Simulation summary

crystal; space group; system; theory; remark; result
BaSrPdGa; R3m; (11-20) surface, 8.9 Å film; N12-SX; -; calculated band gap 0.00 eV
CoPtCuAl5; P4mm; -; GGA-PBEsol; without LO-TO splitting; highest Γ-point phonon frequency 356 1/cm
Sc5In2Al; #139; (100) slab, 8.9 Å slab; HISS; doubtful: it includes the strain energy of another functional's geometry; surface formation energy 1.18 J/m2
ordered Hf0.25Zr0.25Ti0.5N; #166; oxygen at the nitrogen position (next to 3 Hf and 3 Ti), 25% O doping; GGA-PBEsol; -; DOS within ~0.4 eV of EF 0.407 states/eV per atom
Ta2W3; -; (001) film, about 8 Å thick ({100} on the underlying cubic axes), with Nb for the outermost W; PBEsol+DMFT; -; "largest persistent d-electron local moment in the paramagnet 0.255 Bohr magnetons; largest instantaneous d-shell magnetic moment 1.819 Bohr magnetons; quasiparticle mass enhancement factor m*/mb 1.133"
Ca6ZnAl; #12; neutral calcium-on-zinc antisite, 32-atom supercell; HSE12s; -; DOS within ~0.4 eV of EF 0.681 states/eV per atom
V4Ni2P3; #38; (010) slab, 10.5 Å slab; HISS; -; DOS within ~0.2 eV of EF 0.396 states/eV per atom
SrLaSi3; #63; neutral lanthanum-on-strontium antisite, 30-atom supercell; r²SCAN; -; "avg. 1NN radial relaxation around the defect (+ outward, − inward) -0.031 Å; maximum displacement of a host atom from its unrelaxed position 0.099 Å"
FeGe2; -; film, in (100) orientation,, approximately 9 Å thick, with Sn on the outermost Ge sites; GGA-PBEsol; -; WF 4.30 eV
HfCrP; #62; (001) slab, 14.9 Å slab; r²SCAN; -; total magnetic moment per atom 0.23 μB per atom
Ga2Al4N3P3; #156; tellurium at the phosphorus position (next to 4 Ga), substitution level 1/12; PET-MAD-S 1.6 (machine-learned potential); -; substitution energy E_sub 1.19 eV
Sc3Pt2Ag3; #189; (10-10) slab, 6.3 Å slab; HSE; doubtful; DOS within ~0.2 eV of EF 0.534 states/eV per atom
TiPdIn; #194; neutral indium-on-titanium antisite, 36-atom supercell; HSE; -; DOS within ~0.4 eV of EF 0.496 states/eV per atom
Na3NbS2Se2; #42; bismuth at the selenium position, substitution level 1/8; DD-RSH-CAM; doubtful; calculated width of the largest electronic gap close to EF 1.179 eV
La4BiAsSe2; P2/m; -; vdW-DF3-opt1; doubtful: it includes the strain energy of another functional's geometry; formation energy from the elements -1.68 eV/atom
Sr4Mg3; -; film, in (110) orientation,, approximately 9 Å thick, with Zn on the outermost Mg sites; OFR2; -; calculated band gap 0.00 eV
CaCu4Zn2; #139; (101) slab, 7.8 Å slab; GGA-PBEsol; -; calculated band gap 0.00 eV
ordered Y3Ta0.5Nb0.5O7; #5; -; OFR2; -; electron effective mass 1.31 m0
CoSi4; P3121; neutral Si vacancy (site 3 of 3), 30-atom cell, Si-rich; PET-OMAD-S (machine-learned potential); -; E_f 1.90 eV
Hg4Zn2Se3Te3; Pm; As substituting for Se (site 1 of 3), 1 in 6; GGA-PBEsol; -; substitution energy E_sub 1.07 eV
NbVP; #157; -; r²SCAN-L; -; DOS within ~0.4 eV of EF 0.658 states/eV per atom
Cd2HgTe3; #115; neutral tellurium vacancy (site 2 of 3), 24-atom cell, chemical potentials of the pure elements; PET-OMat-S (machine-learned potential); -; E_f 1.26 eV
PtTeSe4; #12; phosphorus at the selenium position (2-fold site), substitution level 1/24; N12; -; DOS within ~0.4 eV of EF 0.377 states/eV per atom
SrS3; #41; (010) slab, 4.0 Å slab; HISS; -; EA 2.52 eV